First-principles data

1. orthorhombic sodium zinc orthosilicate (Pna2_1): DFT-r2SCAN hole mass (along a) 4.8 m_e, hole mass (along c) 6.7 m_e, hole mass (along b) 7.8 m_e
2. C10H14N4O4S (Fdd2): r²SCAN+rVV10 hole mass (along b) 5.1 m_e, hole mass (along c) 8.8 m_e, hole mass (along a) 19 m_e
3. rhombohedral Mg2TeSe (R-3m): DFT-r2SCAN hole mass (in the ab plane) 0.44 m_e, hole mass (along c) 6.3 m_e
4. monoclinic Sb2AsSe2 (C2/m): r²SCAN+rVV10 hole mass (at 33° from the normal to the ab plane) 0.23 m_e, hole mass (at 33° from a) 0.44 m_e, hole mass (along b) 0.68 m_e
5. orthorhombic RuRb3H7 (Fmm2): DFT-r2SCAN hole mass (along b) 24 m_e
6. monoclinic TiCs2Cl2F4 (C2/m): r²SCAN+rVV10 hole mass (along b) 3.2 m_e, hole mass (at 6° from the normal to the bc plane) 9.8 m_e, hole mass (at 6° from c) 13 m_e
7. C21H15NS2 (P-1): r²SCAN+rVV10 hole mass (at 17° from [101]) 1.8 m_e, hole mass (at 16° from the normal to the ac plane) 3.7 m_e, hole mass (at 13° from [11−1]) 8.5 m_e
8. tetragonal YLa4N5 (I4): DFT-r2SCAN hole mass (in the ab plane) 0.91 m_e, hole mass (along c) 0.93 m_e